Computed values

## the third transition state in the aqueous cleavage of the Si-Ge bond of Si(OH)3-GeH3 (a cluster model of SiGe) by water (helped by H3PO4), 3 further explicit waters, etchant at 1 mol/L, associative path; at this point: 2 H transfers
B3LYP-D4/C-PCM results
r(Si–Ge_leaving): 4.035 Å
unsigned wavenumber of the imaginary mode: 1121 cm-1

## the second transition state in the aqueous cleavage of the Si-Ge bond of Si(OH)3-GeH3 (a cluster model of SiGe) by HF2⁻ with NH4⁺, 3 further explicit waters, etchant at 1 mol/L, its parts already together, associative path; at this point: Si-Ge breaks
B3LYP-D4/C-PCM results
r(Si–Ge_leaving): 3.167 Å
unsigned wavenumber of the imaginary mode: 72 cm-1

## second transition state in the aqueous oxidation of the Si-Ge bond of SiH3-GeH3 (a cluster model of SiGe) by H2O2 with NH3, 3 further explicit waters, etchant at 1 mol/L, its parts already together, multistep oxidation; at this point: Ge-O forms, Si-Ge breaks, O-O breaks and H transfer
B3LYP-D4/C-PCM results
r(Si–Ge_leaving): 2.571 Å
unsigned wavenumber of the imaginary mode: 358 cm-1

## the third transition state in the aqueous cleavage of the Si-Ge bond of SiH(GeH3)(OH)-GeH3 (a cluster model of SiGe) by water (helped by NH3), 3 further explicit waters, etchant at 1 mol/L, associative path; at this point: H transfer
B3LYP-D4/C-PCM results
r(Si–Ge_leaving): 4.065 Å
unsigned wavenumber of the imaginary mode: 1418 cm-1

## second intermediate formed when HF₂⁻ with NH₄⁺ cleaves the Si–Ge bond of the SiGe cluster model SiH₃–GeH₃ in water, 3 further explicit waters, etchant at 1 mol/L, its parts already together, associative path; at this point: with the bond broken and a new group on the center
B3LYP-D4/C-PCM results
r(Si–Ge_leaving): 4.161 Å
new Si–F bond length: 1.658 Å
angle between the newly bound group and the leaving group at the reaction center: 97 degrees

## third transition state in the aqueous cleavage of the Si-Ge bond of SiH2(OH)-GeH3 (a cluster model of SiGe) by F⁻ with NH4⁺, 3 further explicit waters, etchant at 1 mol/L, its parts already together, associative path; at this point: H transfer
B3LYP-D4/C-PCM results
r(Si–Ge_leaving): 4.156 Å
unsigned wavenumber of the imaginary mode: 1103 cm-1

## first intermediate in the cleavage of the Si–Ge bond of the SiGe cluster model SiH₂(GeH₃)-GeH₃ by OH⁻ in water, 6 further explicit waters, etchant at 1 mol/L, associative path; at this point: adduct
B3LYP-D4/C-PCM results
r(Si–Ge_leaving): 2.383 Å
new Si–O bond length: 1.737 Å
angle between the newly bound group and the leaving group at the reaction center: 103 degrees

## first transition state in aqueous cleavage of the Si-Ge bond of Si(OH)₃-GeH₃ (cluster model of SiGe) by OH⁻ with N(CH₃)₄⁺, 3 further explicit waters, etchant at 1 mol/L, its parts already together, associative path; at this point: Si-O forms
B3LYP-D4/C-PCM results
r(Si–Ge_leaving): 2.385 Å
unsigned wavenumber of the imaginary mode: 143 cm-1
incipient Si–O bond length: 2.443 Å
forming bond–leaving group bond angle: 78 degrees

## the first transition state in the aqueous oxidation of the Si-Ge bond of SiF3-Ge(GeH3)3 (a cluster model of SiGe) by H2O2, 3 further explicit waters, etchant at 1 mol/L, multistep oxidation; at this point: Si-O forms and H transfer
B3LYP-D4/C-PCM results
r(Si–Ge_leaving): 2.402 Å
unsigned wavenumber of the imaginary mode: 442 cm-1
incipient Si–O bond length: 1.901 Å
forming bond–leaving group bond angle: 87 degrees

## second transition state in the aqueous oxidation of the Si-Ge bond of Si(GeH₃)(OH)₂-GeH₃ (a cluster model of SiGe) by HO₂⁻, 2 further explicit waters, etchant at 1 mol/L, multistep oxidation; at this point: Ge-O forms, Si-Ge breaks, O-O breaks and H transfer
B3LYP-D4/C-PCM results
r(Si–Ge_leaving): 2.609 Å
unsigned wavenumber of the imaginary mode: 342 cm-1

## the second intermediate in the aqueous cleavage of the Si-Ge bond of SiH(GeH3)(OH)-GeH3 (a cluster model of SiGe) by NH2O⁻, 3 further explicit waters, etchant at 1 mol/L, associative path; at this point: with the bond broken and a new group on the center
B3LYP-D4/C-PCM results
r(Si–Ge_leaving): 4.282 Å

## Si-Ge acid-hydrolysis TS2 of the SiGe cluster model Si(GeH₃)₂(OH)-GeH₃ with H₃O⁺ in water, 3 further explicit waters, etchant at 1 mol/L, direct path with no adduct; at this point: 3 H transfers
B3LYP-D4/C-PCM results
r(Si–Ge_leaving): 4.229 Å
unsigned wavenumber of the imaginary mode: 872 cm-1